DFT results

We ran mBEEF on ScBiSe₂Cl₂ [Cm, No. 8] (remark: doubtful: it includes the strain energy of another functional's geometry) and found that its mixing energy relative to BiSeCl and ScSeCl in the P63mc structure is -38.55 meV/atom.